DFT results

## TiTaIrRu<sub>5</sub> [No. 25], on the lattice of TiTaIrCo5
r2SCAN meta-GGA results
N(E) within ~0.2 eV of E<sub>F</sub>: 0.873 states/eV per atom
Hill shear modulus: 231.0 GPa
modulus of elasticity (Hill average): 614.5 GPa
VRH Poisson's ratio: 0.330
longitudinal wave speed c<sub>L</sub> in a polycrystal: 7.529 km/s
transverse wave speed c<sub>T</sub> in a polycrystalline solid: 3.793 km/s